{"formula": "trigonal Sc6O", "sg": "P-31m, trigonal", "xc": "r²SCAN", "bulk elastic modulus [GPa]": 73}
{"formula": "rhombohedral MgZnTi2O6", "sg": "R3, rhombohedral", "xc": "HSE06", "calculated direct gap Eg^dir [eV]": 5.10, "theoretical density [g/cc]": 4.56, "energy above the convex hull of competing phases [meV per atom]": 17}
{"formula": "cubic lutetium(III) oxide", "xc": "r²SCAN+rVV10", "elongation of the equilibrium crystal habit": 1, "ECS flatness": 1, "average surface energy of the equilibrium crystal shape [J/m2]": 1.354, "formation energy of a 5 nm nanoparticle [eV per atom]": -3.751, "Wulff shape sphericity Ψ": 0.85}
{"formula": "cubic MgSi23", "sg": "Pm-3n, cubic", "xc": "r²SCAN", "theoretical density [g/cc]": 2.10, "energy above the convex hull of competing phases [meV per atom]": 128, "atomisation energy per atom [eV per atom]": 4.43}
{"formula": "CuAu-type copper indium ditelluride", "xc": "r²SCAN+rVV10", "formation energy from the elements [eV per atom]": -0.33, "observed": "CuInTe2 (I-42d): formation enthalpy -107.1 kJ/mol, or -0.2775 eV/atom"}
{"formula": "orthorhombic Cd3Te2Se", "sg": "Cmc21, orthorhombic", "xc": "r²SCAN+rVV10", "magnetic moment [Bohr magnetons per atom]": 0.00}
{"formula": "tetragonal TaNi6Ga", "sg": "P4/mmm, tetragonal", "case": "(113) surface, spin-paired calculation", "xc": "r²SCAN", "workfunction [eV]": 4.78}
{"formula": "monoclinic Sc7V8TcO32", "sg": "C2, monoclinic", "xc": "r²SCAN", "theoretical density [g/cc]": 4.43, "energy above the convex hull of competing phases [meV per atom]": 59, "atomisation energy per atom [eV per atom]": 6.35}
{"formula": "orthorhombic GeSeCl2", "sg": "Pnna, orthorhombic", "case": "Ga on the Ge site (Ga_Ge)", "xc": "the study of a defect (r²SCAN+rVV10, against HSE06's band edges, with one trapped carrier's self-interaction removed)", "energy of formation of the defect with the Fermi energy at the gap centre, in the growth limit that favours it [eV]": 0.43}
{"formula": "orthorhombic Cu2ZnSnSe2S2", "sg": "Fmm2, orthorhombic", "xc": "r²SCAN", "magnetic moment [Bohr magnetons per atom]": 0.00}
{"formula": "Ag2In2Se3S", "sg": "C2", "xc": "HSE06+D3", "formation energy from the elements [eV per atom]": -0.49}
{"formula": "rhombohedral Bi3AsSe3", "sg": "R3m, rhombohedral", "xc": "r²SCAN", "magnetic moment [Bohr magnetons per atom]": 0.00}
{"formula": "tetragonal AgIn2AsS2", "sg": "I-4m2, tetragonal", "case": "(001) surface", "xc": "r²SCAN+rVV10", "IP [eV]": 5.53}
{"formula": "tetragonal Zn2SiS4", "sg": "I-42m, tetragonal", "xc": "r²SCAN+rVV10", "mean atomic volume [Å3/atom]": 20.3}
{"formula": "orthorhombic BaLaAlO4", "sg": "P212121, orthorhombic", "xc": "PBEsol, at the ground state's structure", "predicted Ce³⁺ 5d level position below the host CBM [eV]": 0.65}
{"formula": "tetragonal ThBi2", "sg": "P4/nmm, tetragonal", "xc": "r²SCAN+rVV10", "G [GPa]": 32, "Young's modulus [GPa]": 84}